We ran TASK on MgS in R3m and found that its CBM effective mass is 0.32 m_e.
When BaZn2O3 in Immm is calculated with PBEsol, the CBM effective mass is 0.29 m_e.
When SrAg2GeS4 in Pmn21 ((100) plane strained biaxially by +1.5%) is calculated with PBEsol, the CBM effective mass is 0.20 m_e.
We ran r2SCAN+D3(BJ) on SO2 in Aea2 (6 GPa) and found that its CBM effective mass is 1.52 m_e.
When LiCd2InSe4 in I-42m (+3% biaxial strain in the (001) plane, other dimensions held) is calculated with r2SCAN, the CBM effective mass is 0.16 m_e.
We ran PBEsol on ordered Ga0.375Al0.625P0.875As0.125 in R3m (+1.5% biaxial strain in (0001), no Poisson relaxation) (remark: doubtful) and found that its CBM effective mass is 0.37 m_e.
We ran r2SCAN on ordered KCd0.5Zn0.5F3 in Fm-3m and found that its CBM effective mass is 0.47 m_e.
We ran rVV10 on C6H2Br2N2O in P212121 (4 GPa) and found that its CBM effective mass is 3.32 m_e.
When MgTiN2 in P3m1 is calculated with rVV10 (remark: doubtful), the CBM effective mass is 1.29 m_e.
When CsCl-type CaSe is calculated with PBEsol, the CBM effective mass is 0.45 m_e.
We ran AM05 on ordered Ga0.6Al0.4P0.8As0.2 in R3m (cell parameters taken from In3Al2P4As) and found that its CBM effective mass is 0.06 m_e.
We ran PBEsol+D3 on RbZnInCl6 in P312 and found that its CBM effective mass is 0.72 m_e.
We ran HSE06 on Cs2PdF3Cl in Amm2 (remark: doubtful) and found that its CBM effective mass is 2.29 m_e.
We ran LAK on Al6AsP5 in Cm (-2% uniaxial strain along [001]) and found that its CBM effective mass is 0.35 m_e.
When ordered Mg0.5Zn0.5S0.875Se0.125 in P3m1 is calculated with PBEsol, the CBM effective mass is 0.19 m_e.
We ran HLE17 on ordered BiIn0.5Ga0.5CO in P3m1 (remark: doubtful) and found that its CBM effective mass is 0.23 m_e.
When C4Te6 in P21/c is calculated with HSE06+D3(BJ), the CBM effective mass is 0.66 m_e.
We ran r2SCAN on ScTaO4 in P1 and found that its CBM effective mass is 2.01 m_e.
When C30H36Br2N2O4 in P-1 (0.5 GPa) is calculated with HSE06+D3(BJ), the CBM effective mass is 3.43 m_e.
When C17H13F3O5S in P-1 (2 GPa) is calculated with HISS (remark: doubtful), the CBM effective mass is 3.17 m_e.
We ran HSE06 on NaZnF3 in R3c and found that its CBM effective mass is 0.50 m_e.
We ran PBEsol+D3(BJ) on SrHgS2O8 in R-3 and found that its CBM effective mass is 0.86 m_e.
We ran LDA on PtS2Cl6 in P-1 (4 GPa) and found that its CBM effective mass is 0.57 m_e.
When C23H12F3NO6S4 in P-1 is calculated with rVV10, the CBM effective mass is 4.64 m_e.